DFT results

[r2SCAN with spin–orbit coupling] MgInSb in Pnma: VB spin splitting = 0.00 meV, k-linear spin-splitting coefficient of the valence band = 0.00 eV Å, conduction-electron spin splitting = 0.00 meV, k-linear conduction-band spin-splitting coefficient = 0.00 eV Å
[r2SCAN+rVV10] Sb2F7 in P21/m: electron effective mass mn* (density of states) = 2.9 m_e, conduction band effective density of states Nc at 300 K = 1.2e+20 per cm³, ΔE to next CB = 0.04 eV, hole effective mass = 2.6 m_e, density of states effective mass of holes = 2.9 m_e, effective density of states for holes at T = 300 K = 1.2e+20 per cm³
[r2SCAN+rVV10] Na2CeSnCl8 in P2/m: current spin polarisation P = -80 %
[r2SCAN+U] paramontroseite VO2 in Pnma: intensity reflection coefficient at 450 nm = 19 %, intensity reflection coefficient at 550 nm = 14 %, intensity reflection coefficient at 633 nm = 10 %, intensity reflection coefficient at 650 nm = 11 %
[r2SCAN shifted to the HSE06 gap] BaMnO2Se in Cmcm: theoretical absorption onset energy minus bandgap = 0.09 eV, direct absorption onset at α = 10 μm⁻¹ = 2.92 eV, 589 nm absorption coefficient due to k-conserving transitions = 4.4 per μm, theoretical maximum power conversion efficiency of a 0.5 μm thick solar cell from direct absorption = 28.0 %
[r2SCAN+rVV10 shifted to the HSE06 gap] Na5H29I2O24 in P-1: principal refractive index at 589 nm (41° from b) = 1.54, refractive index at 589 nm in a direction 50° from the a axis = 1.55, index of refraction at 589 nm for light polarized 19° from the c-axis = 1.58
[r2SCAN] Fe3Ni in I4/mmm: λ_dip (reflectance) = 390 nm, reflectance at the dip minimum = 50 %
[r2SCAN] BaY4Ag5 in P4/mmm: EFG tensor eigenvalue Vzz for Ba = -14.4 ×10²¹ V/m², EFG asymmetry parameter η at the Ba site = 0.00, Ba quadrupolar coupling constant CQ (absolute value) = 82.2 MHz, highest nuclear quadrupole resonance frequency of barium = 41.1 MHz
[r2SCAN+rVV10] C14H16N6O4 in P21: number of electrons in occupied 2p states per N atom = 3.0, barycentre of the filled part of the N 2p band referenced to the valence band edge Ev = -4.85 eV
[r2SCAN] Ag5InSn2 in I4/mmm: plasma frequency = 7.15 eV, root-mean-square Fermi velocity = 11.2 ×10⁵ m/s, product of electrical resistivity ρ and carrier mean free path λ = 11.1 ×10⁻¹⁶ Ω m², plasma frequency along the direction where it is lowest = 7.07 eV, maximum Drude plasma frequency = 7.19 eV, product of resistivity and electron mean free path along the most favourable axis = 10.9 ×10⁻¹⁶ Ω m²
[r2SCAN] HfZr2Bi in I-4: average volume per atom = 23.8 A^3/atom
[r2SCAN] Ca3Mg in Pm-3m: number of interstitial electrons per formula unit = 0.94